According to DFT (PBE), hafnium indium carbide MAX phase (P6_3/mmc) has a volume per atom of 17.8 A^3/atom.